DFT results

compound; symmetry; functional; remark; mean distance from the Sc site to its first shell of neighbours [Å]
Sc5C3N; P63mc; DFT (r2SCAN); doubtful: the result may have an error that comes from the set-up or the analysis; 2.177
CaSc2SiO6; Cc; hybrid DFT (HSE06); -; 2.066